DFT results

Formula & Symmetry & Method & Result \\
\hline
Sr5Ga2F16 & Ccce, orthorhombic & r²SCAN & average QTAIM atomic volume of Sr 16.6 Å^3; average QTAIM atomic volume of Ga 6.3 Å^3; average QTAIM atomic volume of F 14.6 Å^3 \\
Sr4Cu3In & Pmm2, orthorhombic & r²SCAN & B_0 28 GPa \\
MnRh5Zn6 & Immm, orthorhombic & r²SCAN & electron occupation of the 3d subshell per manganese atom 5.5; manganese 3d band centre (filled states only, Fermi level at zero) -3.33 eV; electron occupation of the 4d subshell per rhodium atom 8.8; rhodium 4d band centre (filled states only, Fermi level at zero) -2.13 eV; electron occupation of the 3d subshell per zinc atom 10; zinc 3d band centre (filled states only, Fermi level at zero) -6.99 eV \\
Pd4Pt4Bi & I4/mmm, tetragonal & r²SCAN & interband ε_2 at 3 eV 12; interband ε_2 at 5 eV 5.0 \\
Cs2RbNiCl6 & Fm-3m & r2SCAN+U+rVV10 & magnetic polarization J 0.038 T; Fermi-level spin polarization 100 % \\
MgCrSiO5 & C2/c, monoclinic & r2SCAN+U & electron DOS mass m_de 2.2 m_0; effective density of states at the conduction band edge at 300 K 8e+19 cm^-3; energy offset of the next same-spin conduction band 1.41 eV; effective hole mass 2.0 m_0; density of states effective mass of holes 6.8 m_0; effective density of states for holes at T = 300 K 4.4e+20 cm^-3 \\
Nb3Rh4In & Pmma, orthorhombic & r²SCAN & V/N 15.9 Å^3/atom \\
Fr5PaSe5 & C2/m, monoclinic & r2SCAN+rVV10 & energy above the convex hull 26 meV atom⁻¹; density 6.30 g/cm³; ΔE_f with SOC -1.396 eV per atom \\